At the rev-vdW-DF2 level, tetragonal Ag2WSe4 (I-42m) shows a calculated density of 6.36 g cm⁻³ and a signed distance to the hull of all other phases (positive above) of 104 meV per atom.
According to r2SCAN+rVV10, monoclinic CaMg3Ni2H8 (C2/c) has a calculated density of 2.80 g cm⁻³, a signed distance to the hull of all other phases (positive above) of 37 meV per atom and a crystal binding energy relative to isolated atoms of 2.94 eV/atom.
At the r2SCAN+rVV10 level, hexagonal ZnTe (P6422) shows a calculated density of 6.29 g cm⁻³, a signed distance to the hull of all other phases (positive above) of 141 meV per atom and a crystal binding energy relative to isolated atoms of 2.49 eV/atom. In experiments on ZnTe (F-43m), the cohesive energy is 2.25 eV per atom (298 K). In experiments on ZnTe (zincblende, F-43m), the density is 5.636 g/cm³.
According to DFT-PBE, tetragonal Cs3In4Bi4 (I4/mmm) has a calculated density of 6.04 g cm⁻³, a crystal binding energy relative to isolated atoms of 2.25 eV/atom and a D(E_F) of 0.28 per eV per atom.
According to DFT-r2SCAN, orthorhombic LaAl (Cmcm) has a calculated density of 5.18 g cm⁻³, a signed distance to the hull of all other phases (positive above) of -20 meV per atom, a crystal binding energy relative to isolated atoms of 4.23 eV/atom and a D(E_F) of 0.35 per eV per atom. In experiments on it, the density is 5.145 g/cm³ (X-ray density).
According to DFT-r2SCAN, monoclinic Ca2GaGeN (P21/m) has a calculated density of 3.89 g cm⁻³, a signed distance to the hull of all other phases (positive above) of -25 meV per atom and a crystal binding energy relative to isolated atoms of 3.98 eV/atom.
According to vdW-DF3-opt2, tetragonal RbRhAs (P4/nmm) has a calculated density of 4.95 g cm⁻³, a signed distance to the hull of all other phases (positive above) of -5 meV per atom and a D(E_F) of 0.58 per eV per atom.
According to r2SCAN+D3, trigonal KBa2NH2 (P-3m1) has a calculated density of 3.95 g cm⁻³ and a signed distance to the hull of all other phases (positive above) of 24 meV per atom.
At the DFT-r2SCAN level, ScRhH (P4/mmm) shows a calculated density of 6.86 g cm⁻³, a signed distance to the hull of all other phases (positive above) of 48 meV per atom, a crystal binding energy relative to isolated atoms of 4.71 eV/atom and a D(E_F) of 0.27 per eV per atom.
According to r2SCAN+rVV10, cubic Li3Bi has a calculated density of 5.13 g cm⁻³, a signed distance to the hull of all other phases (positive above) of -66 meV per atom and a crystal binding energy relative to isolated atoms of 2.47 eV/atom. When it is measured, the density is 5.03 g/cm³ (cubic, X-ray).
According to DFT-r2SCAN, orthorhombic FeNiBe3 (Cmcm) has a calculated density of 5.36 g cm⁻³, a signed distance to the hull of all other phases (positive above) of 147 meV per atom, a crystal binding energy relative to isolated atoms of 4.32 eV/atom and a D(E_F) of 0.33 per eV per atom.
According to DFT-r2SCAN, Sb2O5 (C2/c) has a calculated density of 6.65 g cm⁻³, a signed distance to the hull of all other phases (positive above) of -127 meV per atom and a crystal binding energy relative to isolated atoms of 4.17 eV/atom. In the lab, Sb2O5 (C2/c) shows a density of 6.7 g/cm³ and a cohesive energy of 4.2 eV per atom.
At the DFT-r2SCAN level, tetragonal HfTi2Sb (I-4) shows a calculated density of 8.29 g cm⁻³, a signed distance to the hull of all other phases (positive above) of 39 meV per atom, a crystal binding energy relative to isolated atoms of 5.00 eV/atom and a D(E_F) of 0.67 per eV per atom.
According to DFT-r2SCAN, monoclinic WAs2 (C2/m) has a calculated density of 10.86 g cm⁻³, a signed distance to the hull of all other phases (positive above) of 17 meV per atom, a crystal binding energy relative to isolated atoms of 4.63 eV/atom and a D(E_F) of 0.35 per eV per atom.
According to DFT-r2SCAN, Zn(SeCN)2 (I-4) has a calculated density of 2.99 g cm⁻³, a signed distance to the hull of all other phases (positive above) of 357 meV per atom and a crystal binding energy relative to isolated atoms of 4.36 eV/atom.
At the DFT-r2SCAN level, K2Si4O9 (P63/m) shows a calculated density of 3.08 g cm⁻³, a signed distance to the hull of all other phases (positive above) of -6 meV per atom and a crystal binding energy relative to isolated atoms of 5.93 eV/atom. Experiment gives K2Si4O9 (amorphous) a density of 2.387 g/cm³.